First-principles data

Q: What does HSE06-D3(BJ)//r²SCAN+rVV10 with a ωB97M-V cluster correction give for the etch step (*O)Si(OH)3 + H2O(g) → *OH + Si(OH)4(g) (H2O breaking the last Si-O back bond; once the site has reacted with 1 H2O) on low-quartz SiO2 (0001) surface covered with geminal silanols at 9.7 OH groups per nm² (simulation cell of 1.44 nm²) (remark: r2SCAN+rVV10 missed its lab check on barriers; a better way to the gas may need less; a higher saddle may lie on the way)?
A: The overall Ea (max. rise from any state to a later one, incl. desorption) is 1.75 eV.

Q: What does harmonic transition-state theory on rev-vdW-DF2 give for the reaction TiH(N(CH3)2)2Cl* → Ti(N(CH3)2)2Cl* + H* on Al-terminated Al3Ti(110) (remark: this method missed its lab check on barriers)?
A: The log10(k1/s⁻¹), forward step, T = 200 °C is 5.9, the log10(k1/s⁻¹), forward step, T = 300 °C is 7.3, the log10(k1/s⁻¹), forward step, T = 400 °C is 8.3 and the log10 of the site-normalized backward rate constant in s⁻¹ at unit coverages, 300 °C is 8.4.

Q: What does r²SCAN + Landauer transport give for fcc Cu asymmetric 52.2° Σ75 GB (3 -4 0)/(2 -11 10) with F segregation (lowest configuration found in the search, areal density 4.17 solute atoms/nm²) (remark: this method missed its lab check on pure metals' clean boundaries; the solute changed the boundary's structure)?
A: The segregation-induced change in GB specific resistance is 0.338 fΩ m², the specific resistance is 0.534 fΩ m², the R̄ is 38.4 % and the G/A (Landauer) is 0.7194 ×10¹⁵ S/m².

Q: What does r2SCAN give for a Ga atom (bonded to 4 O at 1.82 to 1.97 Å) in amorphous Ga2O3 (defect-free, quenched sample 2) (remark: such values missed their lab check; a learned potential made the glass)?
A: The ⁷¹Ga NMR quadrupolar coupling parameter C_Q is 24.1 MHz and the asymmetry ηQ of the quadrupole coupling tensor is 0.74.

Q: What does r2SCAN give for a free-standing 1.15 nm thick (111) film of Al (Fm-3m) (5 atomic layers, with 7.3 O atoms/nm² adsorbed in an ordered layer on the top face, 300 K, current along [1-21]) (remark: not checked against measurements)?
A: The ballistic conductance per unit width for a Fermi level shift of -0.2 eV is 12.9 G₀/nm, the ballistic conductance per unit width for a Fermi level shift of -0.1 eV is 13.4 G₀/nm, the ballistic conductance per unit width for a Fermi level shift of +0.1 eV is 13.8 G₀/nm and the ballistic conductance per unit width for a Fermi level shift of +0.2 eV is 14.1 G₀/nm.

Q: What does r²SCAN+rVV10 give for a slab model of the antipolar orthorhombic Pbca ZrO2 (010) surface (free-standing, 5 cation layers) (indices based on a 10.1 × 5.3 × 5.1 Å unit cell, bare surfaces) (remark: this method missed its lab check)?
A: The Δd_1,2/d_bulk (cation layers counted from the surface, average of both surfaces) is -4.1 % and the Δd_2,3/d_bulk (cation layers counted from the surface, average of both surfaces) is 0.7 %.

Q: What does vdW-DF2 give for NiCp2 adsorbed on bare cubic TaN(100), distorted (molecularly adsorbed at 0.65 per nm²) (remark: partly dissociated, with a bond stretched by over 18%; the thin slab distorts; the surface is metastable, as it has a lower form)?
A: The minimum Ni-Ta distance between adsorbate Ni and surface Ta is 2.67 Å.

Task: estimate the HSE06 result for tellurium-doped phosphorene, tellurium on the phosphorus site, free-standing monolayer (remark: not checked against measurements).
Answer: formation energy when neutral (from solid Te and black P) 1.43 eV and formation energy when neutral (with P from the monolayer itself and the rest from the elements) 1.44 eV

Q: What does r²SCAN+rVV10 give for the reaction [CH3S]* + MoO2Cl2 → Cl* + [CH3S]MoO2Cl at a full inhibitor layer of methanethiol (bound by MeSH + OH* → CH3S* + H2O; 4.5 per nm²), less one molecule per cell, on amorphous Al2O3 surface with an OH density of 7.2 nm⁻² (A = 1.11 nm² per cell) (remark: one patch of a glass that a learned potential made; the slab has a lower form)?
A: The r‡(Mo–S) for the reacting atoms is 2.45 Å, the r‡(Cl–Al) for the reacting atoms is 2.73 Å, the r‡(Mo–Cl) for the reacting atoms is 2.54 Å and the r‡(S–Al) for the reacting atoms is 2.42 Å.

Task: estimate the r²SCAN+rVV10 result for a free-standing (-101) film of 16 cation layers cut from monoclinic (P21/c) HfO2 (bare) (remark: this method missed its lab check).
Answer: Δd_7,8/d_bulk (cation layers counted from the surface, average of both surfaces) -0.1 % and Δd_8,9/d_bulk (cation layers counted from the surface, average of both surfaces) 0.0 %

Q: What does optB88-vdW//rev-vdW-DF2 give for the reaction Mo((CH3)3CN)2Cl2* + AlH3* → Mo((CH3)3CN)2Cl* + AlH3Cl* on Mo(110) (remark: the same calculation in rev-vdW-DF2 missed its lab check; a lower path, on which other bonds change too, may exist; the barrier may be far too high, as the path may not begin at the reactant's lowest pose)?
A: The Ea relative to separately adsorbed reactants is 0.81 eV.

Task: estimate the transition-state theory on HSE06-D3(BJ)//r²SCAN+rVV10 result for the reaction O-[C3H9Si]* + MoCl5 → O-MoCl4* + [C3H9Si]Cl at a full inhibitor layer of (dimethylamino)trimethylsilane (bound by SiMe3(NMe2) + H* → SiC3H9* + C2H7N; 2.7 per nm²) on amorphous WO3 with 4.1 OH per nm² (a model of tungsten's native oxide) (1.46 nm² cell, gas at 10 Pa) (remark: not checked against measurements; a surface atom is drawn up, over an unknown barrier; an unconfirmed saddle; one patch of a glass that a learned potential made; with estimated vibrations).
Answer: log10 of the net rate per site in s⁻¹ at 250 °C, ignoring competing reactions -17.4, log10 of the net rate per site in s⁻¹ at 400 °C, ignoring competing reactions -13.9 and log10 of the net rate per site in s⁻¹ at 550 °C, ignoring competing reactions -11.7

Task: estimate the r²SCAN + Landauer transport result for the CsCl-type RuAl(110) / about 10 Å of melt-quenched TaN / CsCl-type RuAl(110) junction (most stable of 3 small samples, stacking sequence given bottom to top, close-packed rows aligned) (remark: this method missed its lab check on sharp joins of pure metals; a learned potential made the glass; it has moments that may be an artifact).
Answer: specific resistance 5.95 fΩ m², R̄ 89.0 % and G/A (Landauer) 0.1495 ×10¹⁵ S/m²

Q: What does RPBE//rev-vdW-DF2 give for the reaction W(C6H6)2* → W(cyclo[CCHCHCHCHCH])(C6H6)* + H* on Si-terminated tetragonal WSi2(112) (remark: this method puts whole depositions too far uphill)?
A: The ΔEr (each adsorbed species calculated separately) is -1.94 eV.

Q: What does RPBE ΔSCF on r²SCAN+rVV10 geometries give for a surface Si atom (bonded to 3 Co and 2 Si, and to O of the adsorbate; level with the adsorbate-free surface's top heavy atom) beside reacted HCOOH (split into OH (on Si) and CHO (on Co and Si)) on bare CoSi2(111), ending in a Si-Co-Si trilayer (coverage 0.91 per nm²) (remark: its lab check passed, but had no case like this; other products may be lower)?
A: The Si 2p3/2 core-electron binding energy (CEBE) from EF on a scale anchored to one measured line is 99.76 eV and the Si 2p3/2 relative binding energy (substrate line set to zero) is 0.26 eV.

Task: estimate the PBE0-D3(BJ)//ωB97X-D3(BJ) result for the gas-phase dissociative electron attachment e⁻ + IrCp(CO)(PH3) → IrCp(PH3)⁻ + CO (remark: not checked against measurements).
Answer: thermodynamic threshold energy at 0 K 2.35 eV

Q: What does r2SCAN give for the Shockley partial with its Burgers vector at 90° to the dislocation line in gallium(III) antimonide (No. 216) (Burgers vector 1/6⟨112⟩, line along ⟨110⟩, glide plane (111), core structure: glide set, with the single-period reconstruction, dipole array with cores 21 Å apart) (remark: not checked against measurements; the cell has little or no gap, so it may not be converged)?
A: The lower end of the bond-angle range at the Sb core is 87 degrees and the max. bond angle, Sb dislocation core is 144 degrees.

Q: What does r²SCAN+rVV10 give for ethanol adsorbed on (0001) surface of β-Si3N4 with 6.0 OH and 6.0 NH groups per square nanometre (A = 1.50 nm² per cell) (remark: the slab has a lower form)?
A: The shortest distance from the molecule's O to the surface's H is 1.71 Å, the shortest distance from the molecule's H to the surface's O is 1.89 Å and the Bader charge of the adsorbate is 0.04 e.

Q: What does r²SCAN+rVV10 give for the reaction Ge-H* + GeH4 → Ge-GeH3* + H2 on H-terminated Ge(100)-(2×1), one H per surface dimer atom (A = 1.28 nm² per cell) (remark: other bonds change too)?
A: The H-H separation at the saddle point (bond formed in the reaction) is 0.84 Å, the Ge-Ge separation at the saddle point (bond formed in the reaction) is 3.82 Å, the shorter of the two scissile germanium–hydrogen bond distances at the transition state is 2.01 Å, the germanium–hydrogen distance in the transition state for the longer of the two such bonds broken in the reaction is 2.15 Å, the lower bound on the saddle-point imaginary frequency is 451 1/cm and the zero-point energy of the transition state less that of the separated reactants is 0.00 eV.

Task: estimate the RPBE ΔSCF on r²SCAN+rVV10 geometries result for a Si atom (bonded to 4 F, and to Ni of the surface) of intact adsorbed SiF4 on bare NiAl(110) (coverage 1.08 per nm²) (remark: its lab check passed, but had no case like this; partly dissociated, with a bond stretched by over 18%).
Answer: Si 2p3/2 core-electron binding energy (CEBE) from EF on a scale anchored to one measured line 102.01 eV

Task: estimate the r²SCAN+rVV10 result for Mo-doped m-ZrO2 (space group P21/c), 6.25% Mo and 3.12% charge-compensating vacancies on the cation sites (fully relaxed, single Zr29Mo2O64 SQS).
Answer: mean net Bader charge of Mo 2.83 e, mean net Bader charge of Zr 2.68 e and mean net Bader charge of O -1.30 e

Q: What does PBE0-D3(BJ)/SMD//B3LYP-D4 with no outer waters and a literature proton hydration energy give for the dissociation of [Ni(HO2)(H2O)5]⁺ into [Ni(HO2)(OH)(H2O)4] and H⁺ in aqueous solution (ligand, in any protonation state: peroxide) (remark: the same calculation in ωB97M-V/SMD missed its lab check; the method's mean absolute error on like measurements is 4.1 log units)?
A: The acid dissociation constant (pKa) at 25 °C is 13.2.

Q: What does HSE06 on r²SCAN geometries give for an O vacancy holding one H (charge 0; as H on metal; the missing O was bonded to 1 In and 2 Ga; nearest metals In at 1.5 Å, Ga at 1.8 Å, Zn at 2.3 Å, Ga at 2.8 Å and Zn at 3.7 Å) in amorphous phase of In-Ga-Zn-O with 1:2:1 cation stoichiometry (remark: not checked against measurements; a learned potential made the glass; this form is never the stable one in HSE06)?
A: The standard deviation of the full EPR spectrum due to In, Ga and H hyperfine splittings is 333.4 mT, the square root of the second central moment of the full EPR spectrum due to In, Ga and H hyperfine interactions without the nucleus contributing most is 19.1 mT and the spin-density participation ratio normalised to a cell of about 170 atoms is 0.044.

Q: What does r²SCAN ΔSCF give for a Zn atom (neighbours O at 1.97, 1.98 and 2.02 Å; H at 1.63 Å; nearest metal Zn at 2.63 Å; 1.63 Å from the defect) at an O vacancy holding two H (charge 0; as two H on metals; the missing O was bonded to 1 In and 3 Zn; nearest metals Zn at 1.9 Å, Zn at 2.1 Å, Zn at 2.3 Å, In at 2.6 Å and Zn at 3.1 Å) in amorphous phase of In-Ga-Zn-O with 1:1:4 cation stoichiometry (remark: not checked against measurements; a learned potential made the glass)?
A: The zinc 2p core-level binding energy minus its mean value in the film without defects is 0.32 eV.

Task: estimate the HSE06 result for Ti on Sn's site in rutile SnO2 (P42/mnm) (charge +1, spin 1/2, about C2v symmetry, nucleus: Sn with 6 O at 2.06 to 2.09 Å, 3.73 Å from the atom with the most spin, mean of 2 alike) (remark: the isotropic part lacks core polarization).
Answer: smallest-magnitude principal value of the ¹¹⁹Sn hyperfine tensor 14.7 MHz, principal ¹¹⁹Sn hyperfine coupling constant of intermediate magnitude 15.9 MHz and principal ¹¹⁹Sn hyperfine coupling constant of largest magnitude 16.1 MHz

Task: estimate the harmonic free energies on rev-vdW-DF2 result for PF3/NiSi2(111) adlayer system with Si termination (in-plane cell area 1.15 nm²) (remark: not checked against measurements; rough, and ignores reactions).
Answer: equilibrium surface density of the adlayer, 200 °C, 10 Pa PF3 0.0 per nm², equilibrium surface density of the adlayer, 300 °C, 10 Pa PF3 0.0 per nm² and equilibrium surface density of the adlayer, 400 °C, 10 Pa PF3 0.0 per nm²

Q: What does rev-vdW-DF2 give for the Si/Ti-terminated (131) surface of C54-type TiSi2 containing one Al-on-Ti point defect 0.6 Å deep (shortest axis a, longest axis c)?
A: The vertical position of Al above the clean surface's outermost atoms is -0.71 Å, the Al displacement from the ideal lattice site is 0.20 Å, the nearest Al–Si separation is 2.56 Å, the nearest Al–Ti separation is 3.01 Å, the Bader charge on Al is 1.42 e and the maximal displacement magnitude among host atoms is 0.26 Å.

Q: What does scalar-relativistic ωB97M-V give for a pair of neutral Y and Lu atoms in vacuum (most stable electronic state found, E = 0 for the dissociated atoms) (remark: not checked against measurements)?
A: The E_int at R = 0.35 Å is 9372.7 eV, the E_int at R = 0.4 Å is 6414.8 eV, the E_int at R = 0.45 Å is 4522.4 eV, the E_int at R = 0.5 Å is 3228.5 eV, the E_int at R = 0.6 Å is 1681.7 eV and the E_int at R = 0.7 Å is 947.1 eV.

Task: estimate the r2SCAN result for β-Ga2O3 (C2/m) with 4.17% Sc occupancy of the Ga sublattice (N_Sc = 1.6×10²¹ cm⁻³) (periodic array of neutral dopants, site beside 6 O, at the undoped r2SCAN lattice, site symmetry m) (remark: not checked against measurements).
Answer: lattice strain along a if the cell were freed 0.424 %, lattice strain along b if the cell were freed 0.367 %, lattice strain normal to a and b if the cell were freed 0.214 %, solute lattice expansion coefficient (linear strain per solute number density) 2.11 Å3 and computed strain-induced band-gap shift (dopant lattice strain only) -0.079 eV

Q: What does rev-vdW-DF2 on r²SCAN+rVV10 geometries give for one HCl molecule on free-standing graphene with a six-atom hole (one ring) whose 6 rim atoms are replaced by N (remark: r2SCAN+rVV10 missed its lab check on the few such cases measured)?
A: The adsorption energy at the physisorption minimum (negative for binding) is -0.480 eV.

Task: estimate the rev-vdW-DF2 result for the reaction Cu(acac)2* → Cu(acac)* + acac* on Al-terminated θ-CuAl2(001) precovered with 1.6 acac per nm² (1.83 nm² cell, acac: acetylacetonate) (remark: the barrier may be far too high, as the path may not begin at the reactant's lowest pose; the saddle has no imaginary mode on a rigid slab; the surface itself rearranges).
Answer: copper-oxygen distance in the activated complex (bond being broken) 3.51 Å, net atomic Bader charges summed over the adsorbate in the transition state -3.38 e and zero-point energy correction to the forward activation energy 0.03 eV

Q: What does r2SCAN give for Li2PdIn (No. 216) (remark: not checked against measurements)?
A: The resistivity–mean free path product, constant-λ approximation is 9.05 ×10⁻¹⁶ Ω m².